First-principles data

Crystal	Space group	Case	Method	Remark	Result
monoclinic Al1 B1 Ga2 N4	Cm, monoclinic	at 3 gigapascals	rVV10	-	cell parameter a 13.47 Å; lattice parameter b 2.949 Å; c 5.253 Å; theoretical density 4.031 g/cm^3; ⟨d_NN⟩ 1.686 Å; shortest N–X distance (X in the first shell) 1.430 Å
monoclinic Ni1 Pt1 V1	C2/c, monoclinic	(001) plane strained biaxially by +2.4%, remaining dimensions unchanged	GGA-PBEsol	-	electronic DOS in a window of about ±0.2 eV centered on the Fermi energy 0.815 states/eV per atom; elastic strain energy 25.61 meV atom⁻¹; mean in-plane normal stress in the tension-positive convention 12.80 GPa
Mo1 S4 W1	-	freestanding sheet	GGA-PBE	-	EA 3.99 eV
trigonal C1 Cd1 S1 Si1	P3m1, trigonal	-1.5% uniaxial strain parallel to [0001]	GGA-PBEsol	-	atomic volume 15.3 Å³ per atom
trigonal Ca1 O2 Zn1	P3m1, trigonal	-	DFT-LDA	-	bulk modulus K 109 GPa
rhombohedral Al4 C5 Hf1 Zr1	R3m, rhombohedral	-	SevenNet-0 (machine-learned potential)	-	bulk modulus K 170 GPa
orthorhombic Br2 Cl4 K2 Os1	Imm2, orthorhombic	at 0.5 gigapascals	GGA-PBEsol	-	atomic volume 26.0 Å³ per atom
BaTiO2S	P4/mmm	at 2.5 GPa	GGA-PBEsol	-	cell parameter a 4.063 Å; c 4.717 Å; theoretical density 5.314 g/cm^3; ⟨d_NN⟩ 2.265 Å; shortest O–X distance (X in the first shell) 2.032 Å; longest O bond length in the first coordination shell 2.032 Å
monoclinic Fe1 K1 S1 Se1	Cc, monoclinic	+3.6% (001) biaxial strain	WC	not the ground state	magnetic moment per atom 0.67 Bohr magnetons per atom
rhombohedral In1 Te1	R3m, rhombohedral	at the lattice parameters of InSe	CHGNet 0.3.0+D3(BJ) (machine-learned potential)	without LO-TO splitting	highest Γ-point phonon frequency 210 cm-1
orthorhombic O4 Ti1 V1	Cmmm, orthorhombic	-	GGA-PBEsol	-	electronic DOS in a window of about ±0.2 eV centered on the Fermi energy 0.464 states/eV per atom; spin polarization around the Fermi energy 97.30 %; largest on-site spin moment 0.916 μ_B
trigonal Na6 O1 S5	P31m, trigonal	-1.5% (0001) biaxial strain	CHGNet 0.3.0 (machine-learned potential)	doubtful: it relaxed to a cell whose proportions differ from the given one's by over 8%	elastic strain energy 0.937 meV atom⁻¹; mean in-plane normal stress in the tension-positive convention -0.460 GPa